First-principles data

MnCr2Se4 (Fd-3m, No. 227) was studied in DFT-HSE06, where its computed widest gap in the density of states around E_F equals 1.084 eV, its computed highest occupied to lowest unoccupied eigenvalue gap equals 1.084 eV and its largest single-site spin moment (m_max) equals 4.444 Bohr magnetons.
Ge replacing N in ZnN2O6 (Pa-3, No. 205) (1 in every 8 substituted) was studied in MACE-MPA-0 (machine-learned potential), where its ΔE_sub equals -1.52 eV.
magnesium metasilicate (Imm2, No. 44) was studied in DFT-r2SCAN, where its computed widest gap in the density of states around E_F equals 5.566 eV and its computed highest occupied to lowest unoccupied eigenvalue gap equals 5.566 eV. Measurements on MgSiO3 (enstatite, Pbca) find a band gap of 8.8 eV (300 K, normal-incidence specular reflectance).
Te replacing S (site 1 of 3) in CZSiS (Pmn2_1, No. 31) (1 in every 16 substituted) was studied in r²SCAN-L, where its computed widest gap in the density of states around E_F equals 1.265 eV and its computed highest occupied to lowest unoccupied eigenvalue gap equals 1.265 eV. In the lab, undoped Cu2ZnSiS4 (wurtz-stannite, Pmn21) shows a band gap of 2.97 eV (300 K, indirect).
Te replacing W in tungsten diarsenide (C2/m, No. 12) (1 in every 12 substituted) was studied in DFT-HSE06, where its density of states N(E) averaged over approximately E_F ± 0.4 eV equals 0.293 states/eV per atom.
Ag substituting for In in ZnIn2 (Fm-3m) (1 in 16) was studied in DFT-PBEsol, where its ΔE_sub equals 0.14 eV.
Within DFT-r2SCAN, the (10-11) surface of KSnF3 (R-3) (5.3 Å film) is found to have an electron affinity of 1.22 eV.
scandium orthoniobate(010) surface (C2/c, No. 15) (5.2-Å-thick slab) was studied in DFT-HSE06 (remark: doubtful: the cells may differ in a second way, such as a distortion that only some of them made, so their differences needn't come from the stated change), where its γ_surf equals 1.01 J m⁻².
Within DFT-r2SCAN, In6CN2 (P-1, No. 2) is found to have a density of states N(E) averaged over approximately E_F ± 0.4 eV of 0.216 states/eV per atom.
Cs2AgPbBr5Cl (I4mm, No. 107) was studied in DFT-HSE06, where its V/N equals 35.4 Å³/atom.
Ir7Rh3(110) surface (C2/m, No. 12) (11.0-Å-thick slab) was studied in DFT-r2SCAN, where its average nearest-neighbor distance equals 2.630 Å, its geometric slab thickness excluding atomic radii equals 9.971 Å and its minimum distance between any two atoms equals 2.580 Å.
A neutral Pt monovacancy (next to 3 Co, 7 Ni and 2 Pt) in Co2Pt3Ni4 (C2/m, No. 12) (36-atom supercell, referenced to the pure elements) was studied in GAM (remark: doubtful: it includes the strain energy of another functional's geometry), where its energy of formation equals 2.10 eV.
WMoTe4 (Pmn2_1, No. 31) was studied in r²SCAN+D3(BJ), where its density of states N(E) averaged over approximately E_F ± 0.4 eV equals 0.253 states/eV per atom.
The (10-10) surface of LiSnS2 (R-3m) (4.3 Å film) was studied in DFT-HSE06 (remark: doubtful: it includes the strain energy of another functional's geometry), where its γ_surf equals 0.15 J m⁻².
Sc7InN8 (Pmmm, No. 47) was studied in DFT-r2SCAN, where its a equals 3.199 Å, its lattice constant b equals 4.520 Å and its unit-cell edge length c equals 12.77 Å.
Within evGW0@r²SCAN, HgTeCl (P-1, No. 2) is found to have a computed E_g^dir of 1.863 eV.